First-principles data

compound & space group & case & method & result \\
\hline
monoclinic ordered Sn0.5Ge0.5Se2 & C2/m, monoclinic & - & r2SCAN+D3(BJ) & lattice parameter a 13.89 Å; cell length b 3.715 Å; lattice constant c 6.442 Å; crystal density 5.703 g/cm3; mean nearest-neighbor separation 2.595 Å; average nearest-neighbor distance around Ge (CN = 6) 2.587 Å \\
rhombohedral CaBi2ZrO6 & R-3, rhombohedral & - & HSE06 hybrid DFT & theoretical bandgap 3.72 eV \\
Ba3SnS4 & Pmm2 & at 4 GPa & PET-OMAD-S (machine-learned potential) & volume per atom 26.8 Å3/atom \\
hexagonal Nb4AlSnC2 & P-6m2, hexagonal & - & PET-OMAD-S (machine-learned potential) & formation energy -0.54 eV/atom \\